First-principles data

* TmScO3 (R-3): DFT (r2SCAN) enthalpy of formation -3.9 eV per atom
* Ba7Cd2Zn4Hf4O21 (Cm): DFT (r2SCAN) enthalpy of formation -2.8 eV per atom